Computed values

Ag(0001) surface in #166, 4.7-Å-thick slab
functional: r²SCAN
DOS near EF (about ±0.2 eV): 0.278 states/eV per atom

Zn₅S₄Te(100) surface in #119, 7.8-Å-thick slab
functional: GGA-PBEsol
mean distance to the closest neighbouring atom: 2.308 Å
minimum distance between any two atoms: 2.258 Å

SnGeCSi2 in Cm
functional: r²SCAN
mean atomic volume: 18.4 Å³/atom

TaWMoP₃ in #156, neutral antisite tantalum on the molybdenum sublattice (TaMo), supercell size: 24 atoms
functional: GGA-PBEsol
DOS near EF (about ±0.4 eV): 0.380 states/eV per atom

BaSrMg₂ in #8
functional: PET-MAD-S 1.6 (machine-learned potential)
lowest zone-center optical phonon frequency (negative if imaginary): 57.98 cm-1

A15 Nb₃Ge, neutral missing germanium atom (VGe), supercell size: 32 atoms
functional: r²SCAN
DOS near EF (about ±0.4 eV): 1.029 states/eV per atom

antiperovskite Sc₃AlC in #221, neutral missing carbon atom (VC), supercell size: 40 atoms, reference: pure elements
functional: vdW-DF-C09
remark: doubtful: it includes the strain energy of another functional's geometry
E_f: 2.03 eV

NaNO₂(100) surface in #44, 3.5-Å-thick slab
functional: LAK
ionization potential (IP): 6.14 eV

GeBi₂Te₄ in #160, sheet, thickness 1 layer
functional: rev-vdW-DF2
remark: doubtful
CBM depth below vacuum: 5.03 eV

NiCu₅(100) surface in #12, 18.4-Å-thick slab
functional: RPBE
vacuum work function: 4.64 eV

ilmenite-type ZnSnO₃(0001) surface, 18.7-Å-thick slab
functional: PBE+D3
ionization potential (IP): 6.74 eV

Zn₂PI in #160, sheet, 3 layers thick
functional: PBE+D3(BJ)
remark: doubtful
ionization potential (IP): 3.96 eV